B3NP2 in Imm2, #44 | DFT-r2SCAN | lowest q = 0 optical phonon frequency ν_opt (minus sign if imaginary): 309.7 cm^-1 | orientation-averaged phonon thermal conductivity at 300 K: 94.76 W m-1 K-1 | average lattice thermal conductivity of the isotopically pure crystal at 300 K: 99.78 W m-1 K-1